Simulation summary

Task: estimate the r²SCAN on HSE06 geometries result for the Zn<sub>Si</sub>-H<sub>i</sub> associate in silicon (charge 0, spin 1/2, about C1 symmetry, nucleus: Zn with 1 H at 1.75 Å and 3 Si at 2.33 to 2.39 Å, part of the defect, 2.39 Å from the atom with the most spin) (remark: probably depends on the cell's size).
Answer: N↑ − N↓ in the atom's Voronoi cell 0.087 electrons

Q: What does binary-encounter-Bethe (BEB) theory on Hartree-Fock orbitals with an ωB97M-V threshold give for gaseous AlMe3(AsH3) (name: (arsine)trimethylaluminium) (remark: not checked against measurements)?
A: The k<sub>ion</sub> (Maxwellian electrons, k<sub>BT</sub> = 2 eV) is 5.8e-16 m³/s, the k<sub>ion</sub> (Maxwellian electrons, k<sub>BT</sub> = 3 eV) is 4.4e-15 m³/s, the k<sub>ion</sub> (Maxwellian electrons, k<sub>BT</sub> = 5 eV) is 2.7e-14 m³/s and the k<sub>ion</sub> (Maxwellian electrons, k<sub>BT</sub> = 10 eV) is 1.3e-13 m³/s.

Q: What does ωB97M-V//ωB97X-D3(BJ) give for the gas-phase dissociative electron attachment e⁻ + SnH(OMe) → SnH + OCH3⁻ (remark: not checked against measurements)?
A: The reaction threshold energy from thermochemistry at 0 K is 1.75 eV.

Q: What does DFT (LDA) give for rutile-phase TiO<sub>2</sub> containing 4 F in place of O and 1 vacant Ti site per 8 formula units (lowest arrangement found, stress-free, space group C2/m, the ideal rutile cell's axes a ≤ b) (remark: not checked against measurements)?
A: The lattice constant a is 4.570 Å, the b-axis lattice constant is 4.570 Å, the c-axis lattice constant is 2.928 Å, the volume per formula unit is 30.58 Å³ and the maximum angular distortion of the unit cell from 90° is 0.4 degrees.

Q: What does harmonic transition-state theory on RPBE//rev-vdW-DF2 give for the reaction SiCl2I2* → SiClI2* + Cl* on Si-terminated C49-TiSi2(021) (axes a < c < b) (remark: a lower path, on which other bonds change too, may exist)?
A: The log10 of the reaction probability per incident gas molecule at 300 °C is -14.1.

Task: estimate the ωB97M-V/SMD//B3LYP-D4 result for Ge–Ge scission by H<sub>3</sub>PO<sub>4</sub> in aqueous media (germanium modeled as the GeH<sub>2</sub>(GeH<sub>3</sub>)–GeH<sub>3</sub> cluster) (3 further explicit waters, etchant at 1 mol/L, direct path with no adduct) (remark: this method missed its lab check; in ωB97M-V/SMD it lies below a neighboring minimum, so is no barrier from that side).
Answer: relative free energy of the second transition structure (H transfer) at 25 °C, with the sum of the isolated reactants set to zero 152.6 kJ mol⁻¹

Task: estimate the ωB97M-V/SMD//B3LYP-D4 with 12 explicit outer waters result for [Au(H<sub>2</sub>O)<sub>2</sub>]⁺(aq) + CH<sub>2</sub>N<sub>5</sub>⁻(aq) ⇌ [Au(CH<sub>2</sub>N<sub>5</sub>)(H<sub>2</sub>O)](aq) + H<sub>2</sub>O (ligand, in any protonation state: 5-aminotetrazolate) (remark: this method missed its lab check; the method's mean absolute error on like measurements is 1.8 log units).
Answer: decadic logarithm of the complexation constant at 25 °C 13.7 and standard Gibbs free energy of reaction at 25 °C -78.4 kJ mol⁻¹

Task: estimate the DFT (r2SCAN) result for diffusion of the Si vacancy along the metastable form of the coincidence interface of C54 TiSi2(001) with N-terminated wurtzite AlN(000-1) (matched at 4:9 surface cells, rotated by 0.1°, AlN strained by 2.5% and 1.9%, with a the shortest axis and c the longest) (remark: this method missed its lab check; an idealized interface; the clean interface may be only metastable).
Answer: ΔE<sub>seg</sub> (reference: same defect in bulk TiSi<sub>2</sub>, negative = segregation favored) -2.54 eV

Q: What does optB88-vdW//rev-vdW-DF2 give for the surface reaction Mo(CH<sub>2</sub>CHCHCH<sub>2</sub>)<sub>2</sub>(ads) + O(ads) → Mo(CH<sub>2</sub>CHCHCH<sub>2</sub>)(ads) + CH<sub>2</sub>CHCH(CH<sub>2</sub>)O(ads) on Mo(110) (remark: this method puts whole depositions too far uphill)?
A: The surface reaction energy ΔE, each adsorbate in its own cell is 1.80 eV.

Q: What does transition-state theory on rev-vdW-DF2//r²SCAN+rVV10 give for the reaction Si(nPr)Cl3 → SiC3H7* + Cl* + Cl* + Cl* (Si(nPr)Cl3 = trichloro(propyl)silane) on bare Ru(0001) surface (1.01 nm² cell, gas at 10 Pa) (remark: this method missed its lab check on sticking probabilities; with estimated vibrations)?
A: The log10 of the site-normalized net reaction rate in s⁻¹ at 150 °C, with competing channels neglected is 1.5, the log10 of the site-normalized net reaction rate in s⁻¹ at 250 °C, with competing channels neglected is 1.0, the log10 of the site-normalized net reaction rate in s⁻¹ at 350 °C, with competing channels neglected is 0.7 and the log10 of the site-normalized net reaction rate in s⁻¹ at 450 °C, with competing channels neglected is 0.5.

Q: What does RPBE give for Ir substituting for Al at the metastable form of the coincidence interface of IrAl(110) with O-terminated α-quartz SiO2(0001) (one antisite atom per 1.27 nm², matched at 10:6 surface cells, rotated by 0°, SiO2 strained by 1.4% and -0.6%) (remark: not checked against measurements; an idealized interface, with no sites tried inside the SiO2; the partner has distorted; the clean interface may be only metastable)?
A: The segregation energy at the most stable site, relative to a substitutional site in bulk IrAl (negative = favorable segregation) is -1.06 eV.

Task: estimate the harmonic transition-state theory on optB88-vdW//rev-vdW-DF2 result for CNH<sub>2</sub>* → CNH* + H* on the Al-terminated Al<sub>3</sub>Ti(110) surface (remark: the same calculation in rev-vdW-DF2 missed its lab check on barriers).
Answer: log10 of the forward rate constant in s⁻¹ at 200 °C 2.4, log10 of the forward rate constant in s⁻¹ at 300 °C 4.3, log10 of the forward rate constant in s⁻¹ at 400 °C 5.7 and log10 k<sub>b</sub> (s⁻¹ per site, unit coverages) at 300 °C 4.0